First-principles data

We ran ωB97X-D3(BJ) on the transition state for Al(CH3)3 + HOSiH2OSiH2OH → Al(OSiH2OSiH2OH)(CH3)2 + CH4 in the gas phase (singlet path; path: direct proton transfer from the second OH; second reactant: a molecular model of a pair of neighbouring silanols; surface modeled: silica) and found that its forming Al–O bond length is 1.89 Å, its MBO of the forming Al–O bond is 0.58, its forming H–C bond length is 2.44 Å, its MBO of the forming H–C bond is 0.04, its forming H–O bond length is 3.09 Å and its MBO of the forming H–O bond is 0.00. We ran ωB97X-D3(BJ) on the transition state of the gas-phase ligand exchange Cu(hfac)(cod) + AlH3 → CuH(cod) + AlH2(hfac) (singlet path, step 2 of 2; cod: 1,5-cyclooctadiene, hfac: hexafluoroacetylacetonate) and found that its Al–O distance (bond formed in the reaction) is 1.80 Å and its Mayer bond order of the new Al–O bond made by the reaction is 0.73. When the transition state of the gas-phase ligand exchange Rh(hfac)(CO)2 + Al(CH3)2Cl → RhCl(CO)2 + Al(hfac)(CH3)2 (singlet path; hfac: hexafluoroacetylacetonate) is calculated with ωB97X-D3(BJ), the forming Al–O bond length is 1.94 Å and the MBO of the forming Al–O bond is 0.42. We ran ωB97X-D3(BJ) on the reactant complex of the gas-phase ligand exchange Cu(dmap)2 + Al(CH3)3 → Cu(dmap)(CH3) + Al(dmap)(CH3)2 (doublet; dmap: 1-dimethylamino-2-propoxide) and found that its Al–O distance (bond formed in the reaction) is 1.87 Å and its Mayer bond order of the new Al–O bond made by the reaction is 0.51.